Q: What does DFT (r2SCAN) give for an extra Au atom in amorphous W2N (relaxed from the largest voids, mean over sites) (remark: not checked against measurements; a learned potential made the glass; the glass settled further at some sites)?
A: The solution energy (against bulk Au) is 0.33 eV.

Task: estimate the r2SCAN+rVV10 on r2SCAN geometries result for molybdenum interstitial in amorphous La2O3 (total charge +5, E_F halfway between the band edges, sample mean over cells with the metal at each cell's lowest-energy site) (remark: not checked against measurements; a learned potential made the glass; the glass settled further in some cells).
Answer: solution energy (against bulk Mo) -0.39 eV and solution energy (against a free Mo atom) -6.38 eV

Task: estimate the HSE06 on r2SCAN geometries result for molybdenum interstitial in amorphous Zr2Al2O7 (total charge +3, E_F halfway between the band edges, sample mean over cells with the metal at each cell's lowest-energy site) (remark: not checked against measurements; a learned potential made the glass).
Answer: solution energy (against a free Mo atom) -5.31 eV

Q: What does HSE06 on r2SCAN geometries give for molybdenum interstitial in amorphous HfSiO4 (total charge +1, E_F halfway between the band edges, sample mean over cells with the metal at each cell's lowest-energy site) (remark: not checked against measurements; a learned potential made the glass)?
A: The solution energy (against a free Mo atom) is -3.03 eV.